Simulation summary

At the PBEsol level, H_i–S_Ge in Ge (at the measured lattice, charge +1, C3v symmetry, local vibrational mode: the highest of 3, mainly a stretch of Ge-H) (remark: the cell may be too small) shows a harmonic wavenumber for a supercell of 64 lattice sites with single-k-point sampling of 1982 cm-1.
According to DD-PBE0 on HSE06 geometries, V_O–Mg_Hf in ferroelectric orthorhombic HfO2 (charge -1, spin 1/2, on the O site with 3 Hf at a mean 2.10 Å, about C1 symmetry, nucleus: O with 2 Hf at 2.00 to 2.08 Å and 1 Mg at 2.12 Å, 3.18 Å from the atom with the most spin) (remark: the electron may be partly the host's own) has a ¹⁷O isotropic hyperfine coupling constant of -23.1 MHz, a ¹⁷O anisotropic HFCC A_aniso (A∥ = A_iso + 2A_aniso) of -3.09 MHz and a local spin population from Voronoi analysis of 0.041 electrons.
At the r²SCAN level, polar orthorhombic HfO2 (space group 29) with cation-site Sc at 6.25% and compensating O vacancies on 1.56% of the O sublattice (Hf30Sc2O63 SQS (one configuration), (111) film strained biaxially by -1%, collective polarization reversal with role reversal of polar and spacer layers) (remark: the same calculation in r2SCAN+rVV10 missed its lab check; real films switch at far lower fields) shows an intrinsic coercive field from max. dE/dP along the path, forward switching of 15.5 MV/cm and a backward-switching intrinsic E_c, from the steepest gradient of the energy–polarization path of 13.7 MV/cm.
According to HSE06 on r2SCAN geometries, Sb_Si at the vacancy-type Frank partial in Si in Fd-3m, #227 (Burgers vector 1/3⟨111⟩, line along ⟨110⟩, fault plane (111), core structure: 5/7 ring, with every atom fourfold, one defect per 15.4 Å of line) (remark: not checked against measurements) has a most stable charge state at the dislocation core with the Fermi level at mid-gap of 1 e and a most stable charge state in the bulk with the Fermi level at mid-gap of 1 e.
At the optB88-vdW//rev-vdW-DF2 level, SiH3SiH2 on silicon-terminated tetragonal MoSi2(112) with a pre-existing (CH3)3CN coverage of 2.4 per nm² (lateral cell area: 1.65 nm²) (remark: the same calculation in rev-vdW-DF2 missed its lab check on clean surfaces; the clean surface's cell may differ in width) shows an adsorption energy difference from the bare surface (positive if weaker) of 0.45 eV.
At the r2SCAN+rVV10 level, the reaction 1/2 Br2(g) → Br(surface) on Mo(211) + 1.0 Br/nm² (adsorbed on the bare surface) (A = 0.97 nm² per surface cell) (remark: this method missed its lab check; r2SCAN+rVV10's magnetism here may be an artefact) shows a coverage-averaged reaction energy, 0 → this coverage of -3.26 eV.
According to HSE06, O_i close to the Si(111)–SiO2 boundary (0.7 Å into Si from interface 2, q=0 bonding 2 Si, q=-2 bonding 2 Si, E_F at VBM(Si), O2 molecule reservoir) (remark: one site in one model; its rebonding leaves an atom further out short of a bond; its depth differs with its charge; not checked against measurements) has an E_f (q = -1) of 0.08 eV and an E_f (q = -2) of 1.46 eV.
At the rev-vdW-DF2 level, Cl elimination from adsorbed SiH2Cl2 to adsorbed SiH2Cl on Si-terminated PtSi(011) (lattice axes b < a < c) carrying 17.7 Pt/nm² (lateral cell area: 1.58 nm²) (remark: this method missed its lab check on clean surfaces' barriers; an adsorbed state may be short-lived; it may split as it lands; the path may rise further; only an estimate, as no saddle converged; further bonds break past the saddle) shows an E_a from the adsorbed reactant of 0.10 eV.
At the r2SCAN with HSE06 band edges level, Pd_Al in YAG (Y3Al5O12) in Ia-3d, #230 (at the 16a Wyckoff position with 6 O nearest neighbours, average distance 1.92 Å) shows a most positive stable charge state of 1 e and a minimum stable charge state of -3 e.
According to r2SCAN + T-matrix and Boltzmann transport, interstitial Fe in β-Si3N4 in P63/m (charge +2, 4 unpaired electrons, no free-carrier scattering, 1e20 defects/cm³) (remark: this method missed its lab check on dopants that give free carriers; the defect's scattering is probably a little low; leaves out scattering by the defect's spin or reorientation; this method makes the pure crystal's conductivity far too high; rough, as an atom is too loosely held to be harmonic) has an average phonon-defect scattering rate at 2 THz of 1.2 ns⁻¹, an average phonon-defect scattering rate at 3 THz of 9.2 ns⁻¹, an average phonon-defect scattering rate at 4 THz of 25 ns⁻¹, an average phonon-defect scattering rate at 6 THz of 24 ns⁻¹, an average phonon-defect scattering rate at 8 THz of 43 ns⁻¹ and an average phonon-defect scattering rate at 12 THz of 37 ns⁻¹.
At the PBE0-D4//rev-vdW-DF2 level, solid Mn(C6H5O)(CO)3 (C6H5O has SMILES [O-]C=C1C=CC=C1) (molecular crystal, space group P21/c, 4 formula units per primitive cell) (remark: the same calculation in rev-vdW-DF2 missed its lab check on differences between like compounds) shows a static sublimation energy without vibrational contributions of 92.0 kJ/mol, a Δ_subH at 298 K of 86.0 kJ/mol and a D4 term of the sublimation energy excluding zero-point and thermal effects of 81.9 kJ/mol.
According to r²SCAN, a Ga atom (bonded to 5 O at 1.90 to 2.10 Å) in amorphous ternary oxide containing gallium and zinc in a mole ratio of 2 to 1 (undefected host, quenched structure no. 6) (remark: such values missed their lab check; a learned potential made the glass) has a C_Q(⁷¹Ga) of -6.6 MHz and a η_Q of 0.59.
According to DD-PBE0 on HSE06 geometries, Ca on Al's site next to S on N's site in wurtzite AlN in P63mc (charge +1, spin 1/2, about Cs symmetry, nucleus: Al with 4 N at 1.87 to 1.90 Å, 4.51 Å from the atom with the most spin, mean of 2 alike) (remark: the isotropic part lacks core polarization) has an a_iso(²⁷Al) of 2.03 MHz and a ²⁷Al anisotropic hyperfine constant b (A∥ = a + 2b) of 1.73 MHz.
According to rev-vdW-DF2, IrCl3 adsorbed on Ir(111) precovered with 7.8 CH3 per nm² (1.03 nm² cell) has a shortest bond from adsorbate Ir to surface Ir of 2.57 Å, a closest Cl(ads)–Ir(surf) contact of 2.34 Å and a longest Ir–Cl bond in the adsorbed species of 2.32 Å.
According to r²SCAN, hcp Ru (11-21)[1-100] symmetric tilt grain boundary containing Pd (replacing the most tightly squeezed ruthenium atom, one solute atom for every 0.84 nm²) (remark: this method missed its lab check) has an E_seg relative to a substitutional site in bulk Ru (negative if bound) of -0.09 eV.
At the HSE06 level, an In vacancy near the interface of Al2O3 on In-terminated InP(001) (9.4 Å into the InP from interface 2, the lower cation-terminated (001) face of InP against Al2O3, at a site bonded to 4 P) (remark: one site in one model) shows an integrated spin density in charge state -2 of 1 μ_B, a minimum P–P distance across the vacancy (q = -2) of 3.67 Å and a maximum on-site spin moment from Hirshfeld partitioning, on P, charge state -2 of 0.66 μ_B.
According to ωB97M-V//ωB97X-D3(BJ), the gas-phase protolysis MoCp2Cl2 + N2H4 → Mo(NH2NH)Cp2Cl + HCl (remark: this method missed its lab check on activation energies) has a TS enthalpy at 298 K relative to separated reactants (singlet pathway, step 2 of 2) of 43.2 kJ/mol.
According to detailed balance with unit sticking on RPBE//rev-vdW-DF2, Ni(CH2CHCH2)2 adsorbed on Ni-terminated δ-Ni2Si(100) (axes b < a < c) (remark: the same calculation in rev-vdW-DF2 missed its lab check on binding energies) has a log10 of the desorption rate constant in s⁻¹ at 200 °C of 3.8, a log10 of the desorption rate constant in s⁻¹ at 300 °C of 6.3 and a log10 of the desorption rate constant in s⁻¹ at 400 °C of 8.0.
At the PBEsol level, aluminum- and scandium-doped Pca2_1 Hf0.5Zr0.5O2 with the two dopants on 3.12% and 3.12% of the cation sites respectively and 1.56% of the O sites vacant for charge compensation (no applied stress, one quasirandom Hf15Zr15AlScO63 supercell, single-domain homogeneous reversal, Pbcm-mediated, O crossing from one side of the cation planes to the other) (remark: not checked against measurements) shows a switching barrier E_b of 137.4 meV per formula unit, an energy of the polarization-reversed state with respect to the starting state, for a fixed dopant arrangement of 0.0 meV per formula unit and a half of the polarisation reversal 2P_s along the c-axis of 70.1 μC/cm2.
According to r²SCAN, K_Pd in Pd2Si in P-62m, #189 (most stable of the symmetry-inequivalent sites) has a q_Bader(K) of 0.66 e, a K site moment, m(K) of 0 μ_B, a relaxation volume of 19.0 Å3, a shortest K-Pd interatomic distance of 2.80 Å and a shortest K-Si interatomic distance of 3.04 Å.
According to ωB97M-V/C-PCM//B3LYP-D4 with no outer waters, the aqueous equilibrium [TaO(OH)3(H2O)2] + C6H15NO3 ⇌ [Ta(C6H12NO3)(OH)2] + 4 H2O (ligand, in any protonation state: triethanolamine) (remark: not checked against measurements, and ωB97M-V/SMD's mean absolute error on binding constants is 9.3 log units) has a log K_eq at 25 °C of 16.9.
According to HSE06-D3(BJ) on r2SCAN+rVV10 geometries, a single SnSe2 sheet placed on a single polar sheet of CuBiP2Se6 (commensurate √3×√3/1×1 stack, 30° relative rotation, matching strain applied to the polar layer, its dipole moment directed away from SnSe2, which faces its copper-free side) (remark: not checked against measurements) has an electric potential of the vacuum above relative to the vacuum below of -0.348 V.
According to HSE06 ΔSCF on r2SCAN+rVV10 geometries, a surface O atom (bonded to Si; accepting an H bond from N, accepting an H bond from O; 0.4 Å below the adsorbate-free surface's top heavy atom) beside reacted HNMe2 (turned into C2H8N (with H from the slab, with no bond to the surface)) on α-quartz SiO2(10-10) (vicinal silanol density 7.6 nm⁻²) (0.76 nm⁻² coverage) (remark: its lab check passed, but had no case like this; other products may be lower) has a BE(O 1s) relative to E_vac of the surface prior to adsorption (single-line experimental calibration) of 536.18 eV and a ΔE_B(O 1s) relative to the substrate line of -1.91 eV.
According to BEEF-vdW on rescaled rev-vdW-DF2 geometries, interstitially dissolved O in the subsurface region of NiSi(010) terminated by Ni and Si (a, b, c labelled so that b < a < c, 1.7 O atoms per square nanometre, most stable site no deeper than 2.15 Å) (remark: the same calculation in rev-vdW-DF2 missed its lab check on pure metals) has an E_abs(O) relative to gas-phase H2O minus H2 (negative = energetically favorable) of 1.78 eV and an energy difference ΔE with respect to O at the surface adsorption site of 2.88 eV.
At the r2SCAN+rVV10 + harmonic transition-state theory on rescaled rev-vdW-DF2 geometries and vibrations level, outward hopping of F atoms at the RhAl(110) surface with Al/Rh termination (the most weakly bound atom of an adsorbed layer of 10.6 F atoms/nm² (8 per cell), with the others left on the surface, from its most stable site 2.15 to 4.3 Å deep to that on the surface) (remark: not checked against measurements; the layer reconstructs the surface, and other reconstructions may be lower; metastable, as a structure with a displaced host atom lies over 1 eV lower) shows a decimal logarithm of the rate constant k in reciprocal seconds at 200 °C of 11.1, a decimal logarithm of the rate constant k in reciprocal seconds at 300 °C of 11.3 and a decimal logarithm of the rate constant k in reciprocal seconds at 400 °C of 11.5.
According to LAK on r2SCAN geometries, a Zn atom (bonded to 4 O; 3.59 Å from the defect) at interstitial H (charge +1; as a hydroxyl; nearest metals In at 2.5 Å, Zn at 2.5 Å, Zn at 2.5 Å, Ga at 2.8 Å and Zn at 3.1 Å) in InGaZnO4 in the amorphous phase (remark: such values missed their lab check; a learned potential made the glass) has a nuclear quadrupole coupling constant C_Q of ⁶⁷Zn of 21.0 MHz.
At the r²SCAN level, B1-phase Zn0.67Mg0.33O with Ca occupying 16.7% of cation sites (0 GPa, Zn24Mg16Ca8O48 quasirandom supercell, single configuration) (remark: not checked against measurements) shows a lattice constant a of 4.346 Å.
According to r2SCAN-D4//ωB97X-D3(BJ), the gas-phase conversion of GaH2F to GaH3 via protonolysis by H2 with release of HF has a reaction enthalpy ΔH_r (298 K) of 99.1 kJ/mol.
At the optB88-vdW on rev-vdW-DF2 geometries level, an ordered monolayer of the phosphonic acid C10H6F17O3P (R-PO(OH)2 → RPO3* + H2, R = 1H,1H,2H,2H-perfluorodecyl) on bare Rh(111) (2.3 molecules per nm², 1 per cell) (remark: not checked against measurements) shows a SAM formation energy per molecule vs the unfunctionalized surface and gas-phase precursor (negative if exothermic) of -1.89 eV.
At the RPBE on r2SCAN+rVV10 geometries level, (001)-oriented polar orthorhombic Hf0.5Zr0.5O2 (space group Pca2_1) between short-circuited (110)-oriented tungsten electrodes (8 cation planes thick, ordered alloy, bcc W strained to fit the film, abrupt single-domain model, polarization counted from cubic fluorite, with Mo in place of all the outermost cations and 1 O added for each outermost cation at its top interface, polarized toward the top interface) (remark: the same calculation in HSE06 missed its lab check) shows an electron barrier height for polarization directed away from the interface of 1.39 eV, a conduction-band offset from the electrode Fermi level (P toward the interface) of 1.99 eV, an E_F − E_V at the interface that the polarisation points away from of 2.79 eV and a hole Schottky barrier height with polarization pointing toward the interface of 2.18 eV.
At the ωB97M-V/SMD//B3LYP-D4 level, Si(CH3)(OH)2–OSiH3 + H3O⁺(aq) (Si–O acid hydrolysis, low-k OSG cluster model) (1 M etchant, 2 more waters treated explicitly, associative channel) (remark: this method missed its lab check; probably too high, as the hydronium must stay beside the bond) shows a G(reactant complex) − G(separated reactants) at 25 °C of 22.7 kJ/mol, a ΔG_TS1 referenced to the separate reactants (Si–O bond making and H transfer, T = 25 °C) of 79.4 kJ/mol, a Gibbs energy of the addition intermediate at 25 °C measured from the isolated reactants of 72.9 kJ/mol, a Gibbs free energy ΔG at 25 °C of the second transition state, in which the Si–O bond breaks and H is transferred, referenced to infinitely separated reactants of 86.8 kJ/mol and a ΔG(separated reactants → product complex) at 25 °C of 47.6 kJ/mol.
According to r2SCAN+rVV10, polar orthorhombic Hf0.75Zr0.25O2 (space group 29) with cation-site Gd at 12.5% and compensating O vacancies on 3.12% of the O sublattice (0 GPa, Hf21Zr7Gd4O62 quasirandom supercell, single configuration) has an ECN of Gd of 6.8, a d_mean(Gd), bond length of 2.319 Å, an ECN of Hf of 6.5, a d_mean(Hf), bond length of 2.125 Å, an ECN of Zr of 6.5 and a d_mean(Zr), bond length of 2.142 Å.